At the r²SCAN level, tetragonal Ni₂ZnAl₂ (P4/mbm) shows an enthalpy of formation of -0.45 eV/atom. At the r²SCAN level, rhombohedral SrPd₂CuGa₄ (R3̄m) shows a hyperbolic bandwidth of 0.00 eV and an avg. Im ε_inter for λ from 800 to 2500 nm of 25. According to r²SCAN, tetragonal RhPd₆Cu (P4/mmm) has an enthalpy of formation of 0.00 eV/atom. At the r²SCAN+rVV10 level, monoclinic US₂Cl₂ (C2/m) shows an E above hull of 0.0 meV per atom, a cohesive energy of 4.63 eV/atom, a density ρ of 4.66 g/cm^3 and a formation energy per atom including spin-orbit coupling of -1.666 eV/atom. According to r²SCAN, orthorhombic V₅Mn₆Si (Cmmm) has a rigidity modulus of 83.9 GPa, an elastic modulus (E) of 198 GPa, a Poisson's ratio of 0.18, a density ρ of 6.44 g/cm^3, a bulk modulus −V(∂P/∂V) of 103 GPa and a universal anisotropy index A^U of 0.35. At the r²SCAN level, tetragonal Co₂HfIn (P4/mmm) shows a plasma frequency of 3.30 eV, an rms electron group velocity at EF of 3.74 ×10⁵ m/s, a ρλ of 18.9 ×10⁻¹⁶ Ω m², an ωp,min of 1.80 eV, a max. plasma freq. of 3.83 eV and a resistivity–mean free path product along the best axis of 14.1 ×10⁻¹⁶ Ω m². According to r²SCAN, tetragonal Fe₄Zn₃ (I4/mmm) has a worst-axis ρ0λ of 46.1 ×10⁻¹⁶ Ω m². At the r²SCAN level, trigonal MoCr₃Ga₂C₂ (P3m1) shows a mean Bader basin volume V_Bader of Mo of 13.8 Å^3, a mean Bader basin volume V_Bader of Cr of 9.8 Å^3, a mean Bader basin volume V_Bader of Ga of 17.5 Å^3 and a mean Bader basin volume V_Bader of C of 10.0 Å^3. At the r²SCAN level, tetragonal La₂MgPt₃Sn₄ (P4̄m2) shows a real part of the relative permittivity at 633 nm of 3.4 and an ε2 at 633 nm of 16. At the r²SCAN level, ZrPd9Sn2 (P4/mmm) shows a number of electrons in occupied 5p states per Sn atom of 2.4 and an occupied Sn 5p band center relative to the Fermi level of -4.43 eV. According to r²SCAN+rVV10, CsLi2I3 (P-4m2) has a Cs-site Vzz of -1.98 ×10²¹ V/m², a Cs-site field-gradient asymmetry parameter of 0.00, an abs(CQ) for Cs of 0.164 MHz, a highest Cs NQR frequency of 0.035 MHz, a Li-site Vzz of 0.012 ×10²¹ V/m² and a Li-site field-gradient asymmetry parameter of 0.92. At the r²SCAN level, monoclinic Y₆CO₂N₂ (C2/m) (remark: metallic, and in good metals electrons carry most of the heat) shows a B/G of 1.39, a longitudinal speed of sound of 6.69 km s⁻¹, a shear wave velocity of 4.06 km s⁻¹, an average sound velocity of 4.48 km s⁻¹, a ΘD of 526 K and a κph,min of 1.3 W/(m K). At the r²SCAN level, Ti3CO (C2/c) shows a rigidity modulus of 101 GPa, an elastic modulus (E) of 257 GPa, a Poisson's ratio of 0.27, a density ρ of 4.89 g/cm^3, a bulk modulus −V(∂P/∂V) of 187 GPa and a universal anisotropy index A^U of 0.09. At the r²SCAN shifted to the HSE06 gap level, monoclinic Rb₃NaV₂O₇ (C2/m) shows an energy at which direct absorption first reaches 1 per micrometre of 5.16 eV, a theoretical absorption onset relative to the band gap of 0.09 eV, an energy at which direct absorption first reaches 10 per micrometre of 5.26 eV, a direct contribution to the absorption coefficient at 589 nm of 0.00 per μm and a η_max of an ideal 0.5 μm thick solar cell (direct transitions only) of 0.0 %. At the r²SCAN level, ScAg3In (Cmcm) shows an imaginary dielectric function ε2 (interband only) at 3 eV of 16 and an imaginary dielectric function ε2 (interband only) at 5 eV of 6.4. According to r²SCAN, tetragonal FeSn₄ (P4/mmm) has a d ln M/d ln V of 0.81 and a bulk modulus −V(∂P/∂V) of 60.7 GPa.